r²SCAN run on amorphous In-Ga-Zn oxide (In:Ga:Zn = 4:1:1), O atom (bonded to 3 In; 3.15 Å from the defect) at an O vacancy (charge +2; the missing O was bonded to 4 In; nearest metals In at 2.0 Å, In at 2.6 Å, In at 2.6 Å, In at 2.7 Å and In at 3.6 Å) (remark: such values missed their lab check; a learned potential made the glass; includes a lasting rearrangement of the glass) finished: ¹⁷O QCC (C_Q) = 5.18 MHz, electric field gradient asymmetry parameter = 0.43
one-shot HSE06 on r2SCAN+rVV10 orbitals and geometries run on freestanding (-111)-oriented monoclinic ZrO₂ (P21/c) thin film with a thickness of 6 cation layers, H₂O-covered faces (2 per face), doped with 2 Gd on Zr sites and 1 O vacancy per 44 Å² cell, dopants in the topmost cation layer (remark: not checked against measurements; sensitive to the arrangement of H; the k-mesh can miss a band edge; 4f levels left out) finished: ionisation energy at the face closer to the dopants = 5.90 eV, ionization energy I of the face farther from the dopants = 7.36 eV, electron affinity χ on the dopant side = 0.75 eV, E_vac − E_CBM at the far surface = 2.22 eV, theoretical energy gap (counting any surface states) = 5.15 eV
HISS run on C on O's site with added F near the interface of amorphous Al2O3 on amorphous InGaZnO4, 2.8 Å into the amorphous InGaZnO4 from interface 1 (remark: one site in one model; the glass itself may hold the carrier; includes a wider rearrangement of the stack; an unsure charge correction; the same calculation in HSE06 missed its lab check) finished: +5/+3 trap level above the valence band edge of amorphous InGaZnO₄ = 3.07 eV
HSE06 on r2SCAN geometries run on amorphous indium gallium oxide with an atomic In:Ga ratio of 3:1, O atom (bonded to 2 In and 1 Ga at 1.95 to 2.08 Å), melt-quench model no. 5, without defects (remark: such values missed their lab check; a learned potential made the glass) finished: ¹⁷O QCC (C_Q) = 5.79 MHz
HSE06 ΔSCF on r2SCAN+rVV10 geometries run on bare monoclinic HfO2(001), Al atom (in C4H10Al; bonded to 2 C, and to 2 O of the surface) of reacted AlEt3 (split into C4H10Al (on Hf and O) and C2H5 (on Hf)), coverage 0.95 per nm² (remark: its lab check passed, but had no case like this; the surface is metastable, as it has a lower form; its calibration, in a metal, may not carry over; other products may be lower) finished: E_B(Al 2p3/2) (adsorbate-free surface E_vac = 0, calibrated to one experimental line) = 78.48 eV
HSE06 run on Mg3CdTe4 (P-43m), C on Mg's site, an ordered alloy (remark: spin-orbit coupling matters here, and is left out; the host's gap may be too narrow) finished: transition level ε(−/2−) measured from the VBM = 2.36 eV, transition level ε(−/2−) measured down from the CBM = 0.40 eV
r²SCAN run on wurtzite AlN (P63mc), As on Al's site, net spin 0 μB at charge 0 and 1 μB at charge -1 (remark: one charge is never the lowest (negative U); the carrier changes its orbital on the way; such barriers missed their lab check, and real ones can be far lower) finished: E_b (Marcus), electron capture, q = 0 = 0.05 eV, Marcus barrier for valence-band hole capture by the -1 charge state = 1.06 eV
LDA on rescaled PBEsol geometries run on Cu (Fm-3m), large two-dimensional adatom island on the (111) face, unreconstructed, Wulff construction at 0 K from the close-packed A (square microfacet) and B (triangular microfacet) steps and the open step along [11-2] (remark: the same calculation in r2SCAN+rVV10 missed its lab check) finished: fraction of the island perimeter made up of open steps along [11-2] = 2 %
HSE06-D3(BJ) on r2SCAN+rVV10 geometries run on antiparallel bilayer of GaSe-type AlSe on SnS2 midway between AbC AccA and AbC BaaB stacking, stacking listed bottom to top, anions in uppercase, layers strained to a common in-plane lattice constant (remark: not checked against measurements) finished: electrostatic potential step Δφ across the slab (vacuum above minus below) = 38.8 mV
r²SCAN run on a C vacancy near the interface of SiO2 on 4H-SiC(11-20), 2.3 Å into the 4H-SiC from interface 1, at a site bonded to 4 Si, Fermi level at the VBM of 4H-SiC, against graphite (remark: one site in one model; the carrier is trapped on other atoms nearby; involves a charge that breaks a bond of the interface's own; not checked against measurements) finished: formation energy (q = +1) = 1.91 eV, formation energy (q = 0) = 2.87 eV
r2SCAN+rVV10 run on ZrCl₄/β-Si₃N₄(10-10) adsorption system, bare surface, adsorbed as the whole molecule, 0.76 per square nanometre (remark: not checked against measurements; the gap nearly closes, so it's sensitive to the cell and method; at best metastable, as a reacted form is lower in r2SCAN+rVV10) finished: adsorption energy, negative when adsorption is favourable = -0.78 eV
r2SCAN on PBEsol geometries run on CuAl₂ (I4/mcm), random distribution of interstitial boron, defect-to-lattice-site ratio 11.9:100 (remark: the interstitials may not be on their most stable site) finished: N(E_F) = 0.26 states/(eV atom)